Within r²SCAN, orthorhombic Pd-In compound Pd2In [Pnma] (remark: not checked against measurements) is found to have a Sharvin conductance per unit area through the (111) plane of 0.593 ×10¹⁵ S/m² and a ⟨G/A⟩ in the ballistic limit, averaged over all plane normals of 0.585 ×10¹⁵ S/m².

orthorhombic Li-Ir compound LiIr3 [Imm2] was studied in HSE (remark: not checked against measurements), where its Sharvin conductance per unit area through the (001) plane equals 0.808 ×10¹⁵ S/m², its Sharvin conductance per unit area through the (100) plane equals 1.16 ×10¹⁵ S/m², its Sharvin conductance per unit area through the (010) plane equals 0.674 ×10¹⁵ S/m², its Sharvin conductance per unit area through the (110) plane equals 1.14 ×10¹⁵ S/m², its Sharvin conductance per unit area through the (101) plane equals 1.08 ×10¹⁵ S/m² and its Sharvin conductance per unit area through the (011) plane equals 0.813 ×10¹⁵ S/m².